According to DFT-PBE, a cubic boron phosphide(1 1 0) slab (6.4 Å film) has a conduction band minimum below the vacuum level of 5.13 eV.
At the DFT-r2SCAN level, Se_P in tetragonal ordered AlP0.25As0.5Sb0.25 [No. 111] (1 in 8) shows an a-axis lattice constant of 5.758 Å, a c-axis lattice parameter of 5.756 Å, an average of the 4 shortest interatomic distances from the doping site of 2.582 Å and a ΔV_atom/V_atom of 0.279 %.
According to DFT-PBEsol, neutral Si_C in trigonal Ge4SiC [No. 156] (24-atom cell) has an electronic density of states near the Fermi level (within about 0.4 eV) of 0.117 states/eV per atom.
According to DFT-r2SCAN, Li2PdH2 [Fmmm] has a cell volume per atom of 9.7 Å³/atom.
According to revTPSS, a rhombohedral AsP(11-20) slab [No. 160] (9.1 Å film) (remark: doubtful: it includes the strain energy of another functional's geometry) has an E_surf of 0.48 J m⁻².
At the HSE06@PBE level, a tetragonal Cs3BrI2(1 1 0) slab [No. 123] (6.3 Å film) shows a calculated minimum direct band gap of 4.589 eV.
According to DFT-r2SCAN, an orthorhombic ordered Sc0.6In0.4N(0 1 0) slab [No. 71] (6.8 Å film) has an E_vac − E_VBM of 4.08 eV.
At the MACE-MPA-0 (machine-learned potential) level, a neutral Mo-on-Ta antisite in TaWMo2 [Fm-3m] (32-atom cell, from the pure elements) shows a defect formation energy of 0.39 eV.
According to DFT-PBEsol, Cl_S in rhombohedral manganese(II) sulfide (MnS) [No. 166] (1 in 14) has an a-axis lattice constant of 3.563 Å, a c-axis lattice parameter of 8.688 Å, an average of the 6 shortest interatomic distances from the doping site of 2.737 Å and a ΔV_atom/V_atom of -0.329 %.
At the HSE06@PBE level, a rhombohedral ordered Mg0.5Zn0.5O(10-10) slab [No. 166] (5.3 Å film) shows a conduction band minimum below the vacuum level of 3.59 eV.
At the DFT (LDA) level, the (001) surface of rock-salt TiN [Fm-3m] (14.6 Å film) shows an electronic density of states near the Fermi level (within about 0.2 eV) of 0.448 states/eV per atom.
At the optB88-vdW level, HfScW2V2 [Imm2] shows an electronic density of states near the Fermi level (within about 0.4 eV) of 1.548 states/eV per atom.
At the DFT-PBEsol level, a tetragonal LaNi2SnSi(1 0 0) slab [No. 107] (4.3 Å film) shows an electronic density of states near the Fermi level (within about 0.2 eV) of 0.690 states/eV per atom.
At the DFT (LDA) level, Br substituting for Se in In4Te2SeS [P3m1] (1 in 4) (remark: doubtful) shows a net magnetic moment of the simulation cell (spin only) of 0.000 μ_B and a largest on-site spin moment of 0.000 μ_B.
At the DFT-PBE level, neutral Pt_Co (next to 8 Al, 1 Co and 1 Rh) in monoclinic RhPtCo3Al10 [No. 6] (30-atom cell, from the pure elements) (remark: doubtful: it includes the strain energy of another functional's geometry) shows a defect formation energy of -0.44 eV.
According to DFT-PBE, TiNbSi4 [F222] (remark: doubtful: it includes the strain energy of another functional's geometry) has a formation enthalpy of -0.56 eV atom⁻¹.
According to TPSS, neutral Vac_Li in bcc lithium metal (54-atom cell) has an electronic density of states near the Fermi level (within about 0.4 eV) of 0.485 states/eV per atom.
At the DFT-PBEsol level, a neutral Zr interstitial in HfZrN2F2 [P-4m2] (24-atom cell) shows a maximum atomic displacement in the host lattice of 0.135 Å.
According to DFT (LDA), the (001) surface of BaTeO3 [P21/m] (20.3 Å film) (remark: doubtful: it includes the strain energy of another functional's geometry) has an E_surf of 0.30 J m⁻².
According to PW91, tetragonal diplatinum silicide (Pt2Si) [No. 139] has an electronic density of states near the Fermi level (within about 0.4 eV) of 0.268 states/eV per atom.
At the LAK level, Pb_Ta in AlB2-type tantalum diboride [No. 191] (1 in 8) shows an electronic density of states near the Fermi level (within about 0.4 eV) of 0.340 states/eV per atom.
At the DFT-PBEsol level, the (11-20) surface of WC-type MoN [P-6m2] (7.1 Å film) shows a vacuum work function of 4.37 eV. Measurements on MoN (phase not stated) find a work function of 5.33 eV (capacitor top electrode material).
According to DFT-PBEsol, orthorhombic VMo2NbO8 [No. 47] (remark: doubtful) has an a-axis lattice constant of 2.771 Å, a b of 6.789 Å and a c-axis lattice parameter of 6.866 Å.
At the DFT-PBEsol level, Zn_Al (site 1 of 2) in tetragonal NbWMo2Ru2Al2 [No. 115] (12.5% Zn) shows an a-axis lattice constant of 4.372 Å, a c-axis lattice parameter of 6.188 Å, an average of the 8 shortest interatomic distances from the doping site of 2.671 Å and a ΔV_atom/V_atom of -0.119 %.
According to MS2, monoclinic ordered ZrSn0.5Ge0.5SiN4 [No. 6] (remark: doubtful: it includes the strain energy of another functional's geometry) has a formation energy referenced to the Pm phases of Sn3GeSi2N8 and Zr3GeSi2N8 of -7.694 meV atom⁻¹.
According to MACE-MPA-0 (machine-learned potential), orthorhombic ruthenium diboride (RuB2) [No. 59] has a formation enthalpy of -0.31 eV atom⁻¹.
According to DFT-PBEsol, neutral Vac_S in monoclinic ordered MgS0.25Se0.5Te0.25 [No. 8] (32-atom cell, from the pure elements) has a defect formation energy of 4.12 eV.
At the PET-OMat-S (machine-learned potential) level, MgCdO2 [P4/mmm] shows a formation energy referenced to the Fm-3m phases of MgO and CdO of 141.1 meV atom⁻¹.
At the DFT-PBEsol level, the (11-20) surface of hexagonal tungsten phosphide (WP) [No. 187] (9.6 Å film) shows an avg. NN distance r_NN of 2.422 Å, a z_max − z_min of the slab's atomic positions of 8.476 Å and a minimum atomic pair distance r_min of 2.366 Å.
According to rev-vdW-DF2, orthorhombic CrGaS2Br2 [No. 25] has a magnetization M of 0.50 μB/atom.
According to PBEsol+D3(BJ), a rhombohedral Sr2F3Cl(11-20) slab [No. 160] (8.3 Å film) has an E_surf of 0.72 J m⁻².
At the DFT-PBE level, the (10-10) surface of TaN [P63/mmc] (7.6 Å film) shows a calculated bandgap energy of 0.00 eV. In experiments on bulk TaN (ε, hexagonal B35), the band gap is 0 eV (a metal, no gap).